{"compound": "orthorhombic V₃Mo", "space_group": "Cmcm", "system": "(1 1 0) facet, 4.9 Å film", "method": "DFT-PBEsol", "calculated band gap [eV]": 0.0}
{"compound": "tetragonal YRuZn₂", "space_group": "I4/mmm", "system": "(1 0 0) facet, 6.0 Å film", "method": "DFT-HSE06", "calculated band gap [eV]": 0.0}
{"compound": "NbMo2", "space_group": "Fd-3m", "method": "DFT-HSE06", "calculated band gap [eV]": 0.0}
{"compound": "tetragonal Hg₃SeTe₂", "space_group": "I-4m2", "method": "rSCAN", "calculated band gap [eV]": 0.0}
{"compound": "Au3Sb2", "system": "(0001) film, about 8 Å thick", "method": "DFT-r2SCAN", "calculated band gap [eV]": 0.0}
{"compound": "rhombohedral BaZrO₃", "space_group": "R-3c", "system": "(10-10) facet, 5.1 Å film", "method": "DFT-PBEsol", "calculated band gap [eV]": 3.0, "experiment": "bulk BaZrO3 (cubic perovskite, Pm-3m): band gap = 5.33 eV"}
{"compound": "InSn", "space_group": "I41/amd", "system": "(110) surface, 6.9 Å film", "method": "DFT-HSE06", "calculated band gap [eV]": 0.0, "experiment": "bulk InSn (phase not stated): band gap = 0 eV (a metal, no gap)"}
{"compound": "orthorhombic InGaSb₂", "space_group": "Pmc2₁", "system": "(1 1 0) facet, 7.7 Å film", "method": "GW (G₀W₀@PBEsol)", "calculated band gap [eV]": 1.3, "experiment": "bulk Ga0.5In0.5Sb (alloy, F-43m): band gap = 0.34 eV"}
{"compound": "triclinic Cd₂SnGePSb₃", "space_group": "P1", "method": "DFT-HSE06", "calculated band gap [eV]": 0.3}
{"compound": "Ta2Nb2CN3", "space_group": "P-3m1", "system": "(11-20) surface, 7.7 Å film", "method": "TASK", "calculated band gap [eV]": 0.0}
{"compound": "MgTaGe", "system": "(001) slab, about 14 Å thick (on the ordered crystal's own axes), with Al for the outermost Mg", "method": "SOGGA", "calculated band gap [eV]": 0.0}
{"compound": "Sr₅Mg", "system": "(10-10) slab, about 12 Å thick ({11-20} on the underlying hexagonal axes), with Ca for the outermost Sr", "method": "DFT-HSE06", "calculated band gap [eV]": 0.0}
{"compound": "monoclinic Ag₄Al₃", "space_group": "Cm", "method": "HISS", "calculated band gap [eV]": 0.0}
{"compound": "Hf5TiRh4", "space_group": "P4/mmm", "method": "DFT-HSE06", "calculated band gap [eV]": 0.0}
{"compound": "orthorhombic Cu₂NiO₃", "space_group": "Pmmn", "system": "(0 1 0) facet, 4.7 Å film", "method": "DFT-PBEsol", "remark": "not the ground state", "calculated band gap [eV]": 0.0}
{"compound": "orthorhombic LaAgZn₂", "space_group": "Pnma", "system": "(0 0 1) facet, 15.3 Å film", "method": "DFT-PBEsol", "calculated band gap [eV]": 0.0}
{"compound": "MgSeO4", "space_group": "I-4", "system": "(100) surface, 8.1 Å film", "method": "N12-SX", "calculated band gap [eV]": 6.0}
{"compound": "trigonal Li₂ZrF₆", "space_group": "P-31m", "system": "(10-11) facet, 9.5 Å film", "method": "HISS", "calculated band gap [eV]": 9.7}
{"compound": "TlF", "system": "(010) slab, about 9 Å thick, with Cs for the outermost Tl", "method": "HSEsol", "calculated band gap [eV]": 4.3}
{"compound": "Ag₈Cu", "system": "(100) slab, about 9 Å thick ({731} on the underlying cubic axes), with Zn for the outermost Ag", "method": "DFT-HSE06", "calculated band gap [eV]": 0.0}
{"compound": "monoclinic RbK₄F₅", "space_group": "C2/m", "system": "(0 1 0) facet, 7.6 Å film", "method": "DFT-PBEsol", "calculated band gap [eV]": 4.8}
{"compound": "hexagonal GdPt₂In", "space_group": "P6₃/mmc", "system": "(10-10) facet, 11.8 Å film", "method": "HISS", "calculated band gap [eV]": 0.0}
{"compound": "orthorhombic LaAuZn₂Si", "space_group": "Imm2", "method": "WC", "calculated band gap [eV]": 0.0}
{"compound": "monoclinic Sc₂Pt₂Ga₃Al", "space_group": "Cm", "system": "(0 1 0) facet, 6.3 Å film", "method": "DFT-HSE06", "calculated band gap [eV]": 0.0}